Computed values

Ca3SbP [Pnma, orthorhombic] (T = 300 K) was studied in r²SCAN+rVV10, where its lattice contribution to the thermal conductivity along a within one grain of size 100 nm equals 1.1 W/(m·K), its κL along b in a single 100 nm grain equals 1.3 W/(m·K) and its lattice thermal conductivity κL of an individual 100 nm crystallite along the c axis equals 1.1 W/(m·K). Within r²SCAN+U, Sc2MnCoO6 [P21/c, monoclinic] (T = 600 K) is found to have a lattice contribution to the thermal conductivity along a within one grain of size 100 nm of 2.5 W/(m·K), a κL along b in a single 100 nm grain of 2.6 W/(m·K) and a lattice thermal conductivity κL of an individual 100 nm crystallite along the c axis of 2.2 W/(m·K).